Simulation summary

| Formula | Space group | System | Method | Remark | Result |
|---|---|---|---|---|---|
| Σ61 (650)[001] symmetric tilt grain boundary in diamond-cubic Si | - | - | DFT (PBEsol) | from thin grains and few k-points, so it can be tenths of an eV off; may depend on the cell's size | highest occupied level relative to the bulk valence band maximum 0.09 eV; lowest empty level relative to the bulk conduction band minimum -0.02 eV |
| CaSi2 | R-3m | 0.2 at% Si above stoichiometry | RPBE + transition-state theory with r2SCAN vibrations | the same calculation in r2SCAN missed its lab check on diffusion in compounds; a lower path may exist | Arrhenius activation energy at 300 °C of the net-transport (not tracer) diffusivity of whole formula units (in the basal plane) 1.34 eV; log10 of the net-transport (not tracer) diffusivity of whole formula units in cm²/s at 100 °C (in the basal plane) -19.4; log10 of the net-transport (not tracer) diffusivity of whole formula units in cm²/s at 300 °C (in the basal plane) -13.1; log10 of the net-transport (not tracer) diffusivity of whole formula units in cm²/s at 400 °C (in the basal plane) -11.4 |
| bare Mo(110) | - | ordered monolayer of the thiol C12H26S (R-SH → RS* + ½ H2, R = dodecyl), 3.58 molecules per nm², 1 per cell | rev-vdW-DF2 | - | number of gauche bonds in the tails 0 per cell; mean number of bonds to the surface 3 per molecule; mean bond length from the molecule's S to the surface's Mo 2.47 Å |
| amorphous In-Ga-Zn oxide (In:Ga:Zn = 3:2:1) | - | In atom (bonded to 5 O; 3.15 Å from the defect) at interstitial H (charge -1; as H on metal; nearest metals Zn at 1.8 Å, In at 1.9 Å, Ga at 2.9 Å, Zn at 3.1 Å and In at 3.1 Å) | r2SCAN meta-GGA | such values missed their lab check, which had only other elements; a learned potential made the glass; usually not the lowest form at this charge | quadrupole coupling C_Q of ¹¹⁵In 207 MHz; field-gradient asymmetry η 0.13 |
| Ni5Al3 | Cmmm | Ni on the Al site (Ni_Al), Wyckoff multiplicity 2, point symmetry D2h, axes chosen so that b > a | r2SCAN + dilute-defect thermodynamics | not checked against measurements | effective (Arrhenius) formation energy at 300 °C (stoichiometric crystal) 0.43 eV; effective (Arrhenius) formation energy at 300 °C (0.2 at.% excess Al) 0.86 eV; effective (Arrhenius) formation energy at 300 °C (0.2 at.% excess Ni) 0.00 eV |
| an O vacancy near the interface of monoclinic HfO2(001) on amorphous SiO2 | - | 0.6 Å into the amorphous SiO2 from interface 1, at a site bonded to 1 Hf + 1 Si | TASK | one site in one model; the same calculation in HSE06 missed its lab check | transition level above valence band of monoclinic HfO2 (+2/0) 3.74 eV; transition level above valence band of monoclinic HfO2 (0/-1) 4.99 eV |
| SiH(NMe2)3 adsorbed on bare monoclinic ZrO2(-111) | - | coverage 0.75 per nm², intact | r2SCAN+rVV10 | not checked against measurements | adsorption energy (negative if bound) -1.88 eV |
| extra Al atom adsorbed on the terminating Al/Ru layer of Os2Al3-type Ru2Al3(110) | - | bulk-terminated surface | DFT (PBEsol) | the same calculation in r2SCAN missed its lab check on pure metals' adatoms; a lower path may exist; this ideal face wouldn't be stable in equilibrium; uses lower magnetic states in which it wasn't relaxed | migration barrier (across [-110]) 2.45 eV |